A (001) film of Ni2AuCu8 (about 11 Å thick (on the ordered crystal's own axes), with Pt for the outermost Cu) was studied in HSE03, where its workfunction equals 4.71 eV.
Within DFT (PBEsol), a (110) slab of CoPt2Ni (space group P4/mmm, No. 123) (7.5 Å thick) is found to have a workfunction of 5.33 eV.